| Formula | System | Method | Calculated band gap [eV] | lab value |
|---|---|---|---|---|
| villiaumite (NaF) | +3% biaxial strain in the (111) plane | HSE | 8.3 | unstrained NaF (Fm-3m): band gap = 11.5 eV (approximate) |